| Crystal | Case | Method | Remark | Result |
|---|---|---|---|---|
| the reaction Al(N(CH3)2)(CH3)* → Al(CH3)* + N(CH3)2* on Mo(110) | - | optB88-vdW//rev-vdW-DF2 | this method puts whole depositions too far uphill | reaction energy for separately adsorbed reactants and products -0.19 eV |
| elementary step SiClI₃* + * → SiClI₂* + I* on CoSi₂(111) with Si termination | - | r2SCAN+rVV10//rev-vdW-DF2 | not checked against measurements | reaction energy for separately adsorbed reactants and products -1.63 eV |
| Si₂H₆(ads) → 2 SiH₃(ads) on Ru(0001) with 5.9 preadsorbed O atoms per nm² | lateral cell area: 1.02 nm² | optB88-vdW//rev-vdW-DF2 | not checked against measurements; an adsorbate has partly split; it may split as it lands | reaction energy for separately adsorbed reactants and products -0.21 eV |
| bare W(110) | reaction MoCl5 → MoCl4* + Cl* at a full inhibitor layer of thiophene (bound by thiophene → C4H4S*; 2.7 per nm²), 1.48 nm² cell | rev-vdW-DF2//r2SCAN+rVV10 | not checked against measurements | final-state energy with products adsorbed, relative to reactants at infinite separation -1.58 eV |
| the reaction Al(CH3CH(CH3)O)Cl* → AlCl* + CH3CH(CH3)O* on Al-terminated Al3Ti(110) | - | optB88-vdW//rev-vdW-DF2 | this method puts whole depositions too far uphill | reaction energy for separately adsorbed reactants and products 0.57 eV |
| H-covered Si(001)-2×1, with its top two layers of Ge | reaction H* + H* → H2(g) (recombinative desorption) at the two atoms of one dimer (Ge-H and Ge-H), 2.36 nm² cell | RPBE//r2SCAN+rVV10 | not checked against measurements; other bonds change too; the surface rearranged as it relaxed | reaction energy ΔE_r to the isolated products 0.87 eV; reaction energy ΔE before by-product desorption, products adsorbed 0.89 eV; desorption energy of the volatile product -0.02 eV |
| methyl-functionalized amorphous SiO₂ (model of SiOCH) with 2.8 Si-CH₃/nm² and 1.4 OH/nm² | reaction O-H* + HfCp(OMe)3 → O-Hf(C5H5)(OMe)2* + MeOH (HfCp(OMe)3 = (cyclopentadienyl)trimethoxohafnium), slab cell with a surface area of 1.45 nm² | rev-vdW-DF2//r2SCAN+rVV10 | not checked against measurements; one patch of a glass that a learned potential made; the slab may have a lower form | final-state energy with products adsorbed, relative to reactants at infinite separation -1.14 eV; ΔE, separated reactants → separated products -0.69 eV; ΔE_des (gaseous product) 0.44 eV |
| the reaction TiBr* → Ti* + Br* on Si-terminated C49-TiSi2(021) (axes a < c < b) | - | r2SCAN+rVV10//rev-vdW-DF2 | this method puts whole depositions too far uphill | reaction energy for separately adsorbed reactants and products 0.61 eV |
| SiClI₂* → SiClI* + I* on Ru/Si-terminated RuSi(110) with the CsCl structure | - | rev-vdW-DF2 | not checked against measurements | reaction energy for separately adsorbed reactants and products 0.07 eV |
| elementary step CH₂NH₂* + * → CHNH₂* + H* on Ni(111) | - | optB88-vdW//rev-vdW-DF2 | not checked against measurements | reaction energy for separately adsorbed reactants and products 0.08 eV |
| reaction Ta(N(CH3)2)5(NH3)* → Ta(N(CH3)2)5* + NH3* on N-terminated ε-TaN(10-11) | - | rev-vdW-DF2 | this method puts whole depositions too far uphill | reaction energy for separately adsorbed reactants and products -2.33 eV |
| hydroxylated (1̄11) surface of monoclinic ZrO₂, with 4.5 bridging OH groups per nm² | reaction O-H* + MoO2Cl2 → O-MoOCl2(OH)*, slab cell with a surface area of 1.33 nm² | HSE06-D3(BJ)//r2SCAN+rVV10 | not checked against measurements | final-state energy with products adsorbed, relative to reactants at infinite separation -2.82 eV |
| *CHNH₂ → *CNH₂ + *H on the Al/Ir-terminated IrAl(110) facet | - | optB88-vdW//rev-vdW-DF2 | not checked against measurements | reaction energy for separately adsorbed reactants and products -0.21 eV |
| a-Si₃N₄ with 4.3 NH₂/nm² and 4.3 NH/nm² | reaction N-H* + MoCl5 → N-MoCl4* + HCl at a full inhibitor layer of acetic acid (bound by AcOH + NH2* → C2H3O2* + NH3; 4.3 per nm²), slab cell with a surface area of 1.16 nm² | HSE06-D3(BJ)//r2SCAN+rVV10 | not checked against measurements; its edge-sharing tetrahedra may be unusually reactive; one patch of a glass that a learned potential made; the slab has a lower form | ΔE, separated reactants → separated products -0.41 eV |
| Ni(CH₂CHCH₂)* ⟶ Ni* + CH₂CHCH₂* dissociation on the Si-terminated (111) facet of NiSi₂ | - | RPBE//rev-vdW-DF2 | this method puts whole depositions too far uphill | reaction energy for separately adsorbed reactants and products 0.30 eV |
| MoSi₂(101̄1) surface reaction MoCl₄* → MoCl₃* + Cl* (hexagonal crystal structure, Si-terminated slab) | - | optB88-vdW//rev-vdW-DF2 | this method puts whole depositions too far uphill; the surface itself rearranges | reaction energy for separately adsorbed reactants and products -1.09 eV |
| bare Cu(111) | reaction RuCp2 → C10H9Ru* + H* (by C-H scission; RuCp2 = bis(cyclopentadienyl)ruthenium) at a full inhibitor layer of aniline (bound by aniline → C6H6N* + ½ H2; 5.4 per nm²), less one molecule per cell,, 1.48 nm² cell | optB88-vdW//r2SCAN+rVV10 | not checked against measurements | final-state energy with products adsorbed, relative to reactants at infinite separation 2.08 eV |
| elementary step MoO₂Cl* + * → MoO₂* + Cl* on Mo₃Si(110) with Si termination | - | rev-vdW-DF2 | this method puts whole depositions too far uphill | reaction energy for separately adsorbed reactants and products -0.09 eV |
| amorphous SiOₓ with x = 1.75 (modelled as Si40O70) | reaction Si-O + HF → Si-F + H-O of one molecule with one Si-O bond, at one 1.62 Å bond picked as typical, with the attacked Si bonded to 4 O, and the leaving O to 2 Si at an angle of 135° to the bond | PBE0-D3(BJ) on r2SCAN+rVV10 geometries | the same calculation in r2SCAN+rVV10 missed its lab check on reaction energies; the glass is a bond-switching model; the attacked bond doesn't fully break | energy of reaction from the separated gas molecule and glass, negative when energetically favored 0.81 eV |
| reaction TiCpCl2* → TiCpCl* + Cl* on N/Ti-terminated TiN(100) | - | r2SCAN+rVV10//rev-vdW-DF2 | this method puts whole depositions too far uphill | reaction energy for separately adsorbed reactants and products 0.49 eV |
| AlF₂* dissociation to AlF* + F* on the (110) face of the γ phase of TiAl, Al-terminated | - | rev-vdW-DF2 | this method puts whole depositions too far uphill | reaction energy for separately adsorbed reactants and products 0.42 eV |
| elementary step CH₃CNH* + * → CH₂CNH* + H* on Rh(111) | - | optB88-vdW//rev-vdW-DF2 | not checked against measurements | reaction energy for separately adsorbed reactants and products 0.22 eV |
| otherwise H-passivated GaN(0001) slab in which one Sc replaces the nearest like top-layer atom not bonded to the reactive site | reaction CH3* + H* → CH4(g) (recombinative desorption) at two neighbouring top atoms (Ga-CH3 and Ga-H), H on 3 of every 4 surface atoms, 1.05 nm² slab cell | rev-vdW-DF2//r2SCAN+rVV10 | not checked against measurements; the surface rearranged as it relaxed | reaction energy ΔE_r to the isolated products 2.94 eV; reaction energy ΔE before by-product desorption, products adsorbed 2.72 eV; desorption energy of the volatile product 0.22 eV |
| cyclo[CCH(O)CH₂CH₂CCHCH₂CH](ads) → CCHCH₂CHCCH₂CH₂CHO(ads) on Ir(111) | - | r2SCAN+rVV10//rev-vdW-DF2 | not checked against measurements | reaction energy for separately adsorbed reactants and products -0.24 eV |